Simulation summary

When the reaction C6H12BO3* + H* → C6H13BO3 at a full inhibitor layer of pinacolborane (bound by HBpin + H* → BC6H12O2* + H2; 2.8 per nm²) on non-crystalline SiO$_2$ with 4.1 surface OH groups per square nanometer (supercell area of 1.45 nm²) is calculated with transition-state theory on ωB97M-V//r²SCAN+rVV10 (remark: r2SCAN+rVV10 missed its lab check on layers' densities and losses; one patch of a glass that a learned potential made; the reference surface relaxed to a lower form; the slab has a lower form), the Arrhenius activation energy of the forward reaction (250 °C) is 1.75 eV, the log10 of the rate constant of the forward reaction in s⁻¹ (250 °C) is -4.5, the log10 of the reverse rate constant in s⁻¹ (250 °C) is 8.8, the Arrhenius activation energy of desorption of the gaseous product (250 °C) is 0.68 eV and the log10 of the rate constant of desorption of the gaseous product in s⁻¹ (250 °C) is 10.6.
When an O atom (bonded to 3 In and 1 Zn; 3.98 Å from the defect) at an O vacancy holding two H (charge 0; as two H on metals; the missing O was bonded to 2 In and 1 Ga; nearest metals Ga at 1.7 Å, In at 2.0 Å, In at 2.4 Å, Ga at 3.3 Å and Zn at 3.8 Å) in InGaZnO$_4$ in a low-density amorphous state at 4.75 g/cm³ is calculated with HSE06 on r²SCAN geometries (remark: such values missed their lab check; a learned potential made the glass), the quadrupole coupling C_Q of ¹⁷O is 0.83 MHz.